* SnCdFr<sub>2</sub>Po<sub>4</sub> (#15): r2SCAN+rVV10 theoretical density 6.87 g/cm³, energy above the convex hull of competing phases 21 meV/atom
* Bi<sub>2</sub>Pb<sub>3</sub>Si<sub>3</sub>O<sub>12</sub> (#4): r²SCAN theoretical density 7.29 g/cm³, energy above the convex hull of competing phases 12 meV/atom, atomization energy per atom 5.16 eV atom⁻¹